Computed values

A Ga atom (bonded to 4 O at 1.81 to 1.90 Å) (the lower in coupling of 2 such) in non-crystalline In-Ga oxide of metal composition In:Ga = 1:5 (defect-free, quenched sample 3) was studied in HSE06 on r²SCAN geometries (remark: such values missed their lab check; a learned potential made the glass), where its ⁷¹Ga quadrupolar coupling constant C_Q equals -24.6 MHz.
Within ωB97M-V/SMD//B3LYP-D4 with no outer waters, [CoI2(H2O)4]⁰(aq) (octahedral, quartet) is found to have a lowest Co–I Wiberg bond index of 0.23, a largest WBI among the Co–I bonds of 0.26, a lowest Co–H2O bond order (Wiberg) of 0.15 and a greatest Co–O_w Wiberg index among the water ligands of 0.16.
an unsupported (100) thin film of β-phase (C2/m) Ga2O3 with a thickness of 6 cation layers (indexed on a 12.2 × 3.0 × 5.8 Å cell, 2×1 cell, with 5 H2O taken up on each face per 35 Å² cell) was studied in PBEsol on r²SCAN+rVV10 geometries (remark: not checked against measurements; some molecules are loosely bound and turn easily; sensitive to the arrangement of H), where its absolute value of the vacuum-level discontinuity across the film equals 0.05 eV.
the reaction Rh(EtCp)(chd)(g) + 69/2 O3(g) → Rh(s) + 13 CO2(g) + 69/2 O2(g) + 17/2 H2O(g) (chd: 1,3-cyclohexadiene) was studied in RPBE//rev-vdW-DF2 (remark: this method missed its lab check, putting depositions too far uphill), where its ZPE-uncorrected reaction energy (electronic energies only) equals -121.72 eV, its ΔG_rxn (200 °C, each gas at 1 bar) equals -135.41 eV, its ΔG_rxn (300 °C, each gas at 1 bar) equals -138.38 eV and its ΔG_rxn (400 °C, each gas at 1 bar) equals -141.29 eV.
CF4 adsorbed on Ge(100)-(2×1), with one H on each dimer atom (coverage 0.78 per nm², intact) was studied in r²SCAN+rVV10, where its slab deformation energy equals 0.00 eV, its adsorbate contribution to the deformation energy equals 0.00 eV, its interaction energy between the distorted adsorbate and distorted surface equals -0.19 eV, its adsorption energy contribution from nonlocal vdW correlation equals -0.15 eV, its ΔZPE of adsorption equals 0.01 eV and its highest adsorbate harmonic frequency equals 1233 cm⁻¹.
antipolar orthorhombic (Pbca) HfO2 with Al on 6.25% of the cation sites and P on 6.25% of the cation sites (stress-free, one quasi-random Hf28Al2P2O64 cell) was studied in r²SCAN+rVV10, where its volume/cation equals 32.54 Å3.
La in place of Hf paired with a vacancy of O at the 180° domain wall on (110) in polar orthorhombic (Pca21) Hf0.5Zr0.5O2 (with the tetragonal pattern reversed and the polar layers in register, cations ordered in planes that alternate along c, charge +1, defect at (0, 0, 0) and (0.25, -0.25, -0.25) of the non-polar parent's cell, 3-fold O site, one defect per 74 Å² of wall, wall moving with oxygen crossing the cation plane) was studied in HSE06 on r²SCAN+rVV10 geometries (remark: not checked against measurements; depends on the cell's width), where its domain-wall motion barrier without the defect, for the same wall area equals 0.283 eV.
an extra beryllium atom in porous organosilicate glass (SiCOH) with a 2:3 methyl-to-Si ratio (charge 0, mean over cells' lowest sites) was studied in DD-PBE0 on r²SCAN geometries (remark: not checked against measurements; the glass is a bond-switching model), where its E_sol (ref. free Be atom) equals -3.05 eV.
Within harmonic transition-state theory on r²SCAN+rVV10//rev-vdW-DF2, the reaction Si3H8* → SiH3SiH2* + SiH3* on Co/Si-terminated CoSi(100) precovered with 1.9 (EtCp) per nm² (1.56 nm² cell) (remark: the same calculation in rev-vdW-DF2 missed its lab check on clean surfaces' barriers; the slab's lower magnetic state isn't used) is found to have a base-10 logarithm of the per-site reverse rate constant in s⁻¹ at 300 °C and unit coverages of -1.7 and a log₁₀ of the reaction probability per gas-surface collision at 300 °C, without blocking by the layer of 0.0.
An O atom (bonded to 3 Al at 1.70 to 1.93 Å; 5.0 Å from the defect's centre; 5.2 Å into the amorphous Al2O3 from the interface) at an O vacancy (charge 0; 0.8 Å into the amorphous Al2O3 from the interface) in a stack of Al2O3/cation-terminated In0.5Ga0.5As(001) was studied in PBEsol ΔSCF on HSE06 geometries (remark: atoms' shifts narrowly missed their lab check; one small model of the interface; the alloy is an ordered stand-in; atoms move off their sites), where its O 1s binding energy shift relative to the average inside the defect-free amorphous Al2O3 equals -0.24 eV, its initial-state (IS) core-level shift ΔE_IS of O 1s, with the mean binding energy inside the defect-free amorphous Al2O3 taken as zero equals -0.14 eV and its core-hole screening part of the oxygen 1s XPS peak shift from the mean position inside the defect-free amorphous Al2O3 layer equals -0.10 eV.
Within BEEF-vdW on rev-vdW-DF2 geometries, an ordered monolayer of the alcohol C18H38O (R-OH → RO* + ½ H2, R = octadecyl) on clean Co(0001) single-crystal surface (5.44 molecules per nm², 2 per cell) (remark: this kind of calculation missed its lab check; such changes were mostly too negative) is found to have a work function shift relative to the uncoated surface of -1.86 eV.
Within r²SCAN with a full core hole, an O atom (neighbours Ga at 1.86 Å (which has 4 O), Ga at 1.94 Å (5 O), Zn at 2.05 Å (5 O), In at 2.36 Å (6 O); 2.26 Å from the defect) at an O vacancy (charge +2; the missing O was bonded to 1 In, 2 Ga and 1 Zn; nearest metals In at 2.3 Å, Ga at 2.3 Å, Ga at 2.4 Å, Zn at 2.9 Å and Ga at 3.0 Å) in amorphous 3:2:1 indium-gallium-zinc oxide (1 eV broadening, energy scale calibrated to ZnO's measured peak) (remark: not checked against measurements; a learned potential made the glass) is found to have an absolute height of the 1st of 3 peaks in the oxygen K-edge absorption spectrum of 1.16 Mb, a maximum cross-section σ_max of O K-edge absorption peak 2 of 3 of 0.80 Mb and an oxygen K-edge X-ray absorption cross section at peak 3 of 3 of 0.81 Mb.
the reaction AlH3(N(CH3)3)* → AlH2(N(CH3)3)* + H* on Al/Rh-terminated RhAl(110) precovered with 15.8 Al per nm² (1.01 nm² cell) was studied in rev-vdW-DF2 (remark: this method missed its lab check on clean surfaces' barriers; the surface itself rearranges; an adsorbed state may be short-lived; the barrier may be too high, as the path starts above the reactants' lowest state), where its forward barrier E_a,fwd, referenced to the adsorbed reactant equals 0.61 eV.
Within LC-ωPBE-D3(BJ)/SMD//B3LYP-D4, the scission by HF(aq) with H3PO4(aq) of the Si–N bond in the Si(NH2)(OH)2-NHSiH3 cluster model of SiN_x (3 further explicit waters, etchant at 1 mol/L, its parts already together, associative path) (remark: this method missed its lab check; probably overstates the barrier, as another protonated group would leave first; ωB97M-V's Si-N barriers are far below those from measured etch rates) is found to have a Δ‡G at 25 °C (greatest increase from the reactants or any preceding local minimum) of 61.3 kJ/mol and a log₁₀(k_TST/s⁻¹) per bond (25 °C, [preassociated etchant] = 1 M) of 2.1.
a lone In adatom on an octahedrally coordinated (1T) SnS2 monolayer was studied in r²SCAN+rVV10 (remark: this method missed its lab check on metal adatoms; may depend on the cell and k-mesh), where its energy change on adsorbing an isolated atom on the surface (negative if bound) equals -2.363 eV.
A K interstitial (K_i) in MgZn3Se4 [P-43m] (an ordered alloy) was studied in DFT-r2SCAN (remark: this charge state isn't settled), where its nearest-neighbor K-Zn distance (charge state -1) equals 2.91 angstrom.
Within rev-vdW-DF2, the surface step Ir(COD)* + O* → Ir* + cyclo[CH(O)CH2CH2CHCHCH2CH2CH]* on Ir(100) (cod: 1,5-cyclooctadiene) (remark: this method missed its lab check; only an estimate, as no saddle converged) is found to have an E_a relative to separately adsorbed reactants of 2.53 eV.
One He atom in As2Se3 (amorphous) (at one cell's bottleneck, centred 1.68 Å from the nearest atom of the undisturbed glass, closest contact He to As 2.70 Å) was studied in r²SCAN on r²SCAN+rVV10 geometries (remark: not checked against measurements; a learned potential made the glass; a lower path may be missing), where its bottleneck energy of the easiest permeation path through the glass, relative to the permeant in vacuum equals 0.60 eV and its percolation barrier for diffusion through the glass, measured from the deepest site equals 0.53 eV.
Within rev-vdW-DF2, a 180°-twisted (antiparallel) CdI2 bilayer whose stacking slides from AbC AcB to AbC BaC (sites lettered from the bottom, anions in capitals) (remark: not checked against measurements) is found to have an a (fixed at the monolayer value) of 4.244 angstrom, a Δ(V_vac,top − V_vac,bottom) of -16.2 mV, an out-of-plane 2D switchable polarisation (magnitude of ΔP_z/2) of 0.072 pC/m, a C11 (2D, monolayer) of 27.4 N/m and a C12 (2D, monolayer) of 9.0 N/m.
Within B3LYP-D4/C-PCM, the second transition state in the aqueous oxidation of the Si-Si bond of SiF3-SiH2CH3 (a cluster model of carbon-doped silicon) by H2O2 (3 further explicit waters, etchant at 1 mol/L, multistep oxidation; at this point: Si-O forms, Si-Si breaks, O-O breaks and H transfer) is found to have a Si–Si_LG distance (LG: leaving group) of 2.427 angstrom and an imaginary frequency magnitude of 347 cm⁻¹.
An O atom (bonded to 2 In and 2 Ga at 1.95 to 2.32 Å) in non-crystalline In-Ga oxide of metal composition In:Ga = 2:1 (defect-free, quenched sample 7) was studied in HSE06 on r²SCAN geometries (remark: such values missed their lab check; a learned potential made the glass), where its ¹⁷O quadrupole coupling C_Q (eQV_zz/h) equals 3.31 MHz.
Solute In atoms in ZrB2 [P6/mmm] (rich limits set by the pure elements or spontaneous vacancies, ignoring other compounds) was studied in DFT-r2SCAN (remark: this method missed its lab check; may not be converged with the cell's size; this route is in doubt), where its Q (V_Zr mechanism, equilibrium, Zr-rich, from the most stable site) equals 10.94 eV and its B-rich equilibrium activation enthalpy of diffusion via V_Zr, with its most stable site as the zero of energy equals 7.08 eV.
The band of the O-H stretch of hydrogen-bonded OH bonded to Hf and Si (one mode per cell) at the reacting site before the step O-HfI3* + H2S → O-HfI2(SH)* + HI (earlier: HfI4 binds at O-H and loses I as HI) on low-cristobalite SiO2(101) (single-silanol coverage: 4.9 nm⁻²) (1.6 nm² cell) was studied in DFT-PBEsol (remark: not checked against measurements; rough, from few k-points), where its infrared band strength per cell, summed over the two in-plane axes equals 1000 km/mol.
Within PBE0-D3(BJ) on r²SCAN+rVV10 geometries, the reaction Ge-Se + H2O → Ge-OH + H-Se of one molecule with one Ge-Se bond in GeSe (amorphous) (at one 2.47 Å bond picked as typical, with the attacked Ge bonded to 2 Se and 2 Ge, and the leaving Se to 3 Ge at angles of 111° and 116° to the bond) (remark: barely checked against measurements; a learned potential made the glass; probably about 0.2 eV too low, to judge by coupled cluster on molecules) is found to have an energy of the transition state with respect to the separated reactants (free molecule and glass) of 1.62 eV and an activation energy relative to the molecule's lowest-energy state next to the bond of 1.78 eV.
Within HSE06 on r²SCAN geometries, an O atom (bonded to 2 In and 2 Zn; 3.89 Å from the defect) at an O vacancy (charge +2; the missing O was bonded to 2 Ga and 2 Zn; nearest metals Ga at 1.7 Å, Zn at 2.1 Å, Ga at 2.5 Å, Zn at 2.7 Å and Ga at 3.1 Å) in a-InGaZnO4 at a low density of 4.75 g/cm³ (remark: such values missed their lab check; a learned potential made the glass; includes a lasting rearrangement of the glass) is found to have a ¹⁷O quadrupole coupling C_Q (eQV_zz/h) of -2.69 MHz.
Within B3LYP-D4/C-PCM, aqueous-phase Sn–O bond scission by HF + H3O⁺ in the SnO2 model cluster SnF3-OSn(OH)3 (3 further explicit waters, etchant at 1 mol/L, its parts already together, a path on which the metal first binds the new group) (remark: this method missed its lab check; the metal has fewer neighbors than in many solids, so may react far more easily than its film; the metal may hold too few waters; ωB97M-V's barriers on metals are below measured ones; forms with a further bridge, which can be much lower, were left out) is found to have a rise in G at 25 °C evaluated between the same two points as the ωB97M-V barrier of 74.8 kJ/mol.
Pt_Zr in a-Cu50Zr50 (mean over sites) was studied in DFT-r2SCAN (remark: not checked against measurements; a learned potential made the glass; only 1 site gave a value), where its substitutional formation energy referenced to bulk Pt and bulk Zr equals -1.20 eV.
the reaction AlH3(N(CH3)3)* → AlH3* + N(CH3)3* on Al-terminated Al3Ta(110) precovered with 5.7 I per nm² (1.4 nm² cell) was studied in rev-vdW-DF2 (remark: this method missed its lab check on clean surfaces' barriers; the surface itself rearranges; the layer rearranges into a higher form than its reference, and a lower one may exist; only an estimate, as no saddle converged; it binds differently on the clean surface), where its transition-state destabilisation relative to the clean surface, both energies referenced to the gas (positive = less stable) equals 0.55 eV.
lanthanum-doped HfO2 in the polar Pca2_1 phase, La on 6.25% of cation sites with compensating V_O on 1.56% of O sites ((111) film at +2% biaxial strain, one quasi-random Hf30La2O63 cell, uniform polarization reversal through the tetragonal structure) was studied in r²SCAN+rVV10 (remark: the tetragonal structure is distorted), where its transition-state volume per cation equals 34.36 Å3 and its computed electronic band gap (at the transition state) equals 3.88 eV.
The reaction C2H4(g) → C2H4* (addition to dangling bonds; one C atom bonds to each site) at the two atoms of one dimer (bare C and bare C) on diamond(001)-2×1 with the rest of the surface covered by H (1.01 nm² cell) was studied in ωB97M-V//r²SCAN+rVV10 (remark: not checked against measurements), where its E_ads before reaction (negative = bound) equals -0.25 eV and its E(product) − E(separated reactants) equals -3.33 eV.
Within LC-ωPBE-D3(BJ)/SMD//B3LYP-D4, the HF + Sn(OH)(OSnOH) reaction yielding SnF(OH) + Sn(OH)2 in water (undissociated molecules at 1 mol/L in pure water, no explicit solvent) (remark: checked against only a few measurements; the continuum hydrates HF too weakly) is found to have a ΔG of reaction (25 °C) of -56.0 kJ/mol.
Within DD-PBE0 on HSE06 geometries, interstitial Ta in 4H-SiC [P63mc] (4H polytype, charge +2, spin 1/2, about Cs symmetry, nucleus: Ta with 6 C at 2.03 to 2.50 Å and 5 Si at 2.26 to 2.51 Å, part of the defect and with the most spin) (remark: transition-metal guests' couplings missed their lab check; the orbital term is left out, and may be large; the isotropic part lacks core polarization) is found to have a dipolar hyperfine coupling constant of ¹⁸¹Ta (T in A∥ = a_iso + 2T) of -34.0 MHz.